DFT results

formula & space group & case & method & remark & average in-plane stress (tensile positive) [GPa] \\
\hline
La2FeAlO6 & I4/m & +1.5% biaxial strain in the (001) plane & HSE06 & not the ground state & 4.508 \\